compound  space group  system  theory  result
ordered In₀.₃₇₅Al₀.₆₂₅N  Cm, #8  Pb substitutional on In (Pb_In) (site 3 of 3), substituted fraction x = 1/9  HSE06 hybrid DFT  computed width of the largest electronic gap close to E_F 2.289 eV; computed energy gap between occupied and unoccupied states 0.000 eV
Co₂DySi₂  I4/mmm, #139  -  r2SCAN meta-GGA  magnetization M 1.0 μ_B/atom